1. K3NbO2S2 (space group #42), (110) face, 17.2 Å thick film: PBEsol surface energy γ 0.27 J/m²